LiGaGe6Te2 in P3m1 by r2SCAN meta-GGA -> formation energy -0.2 eV/atom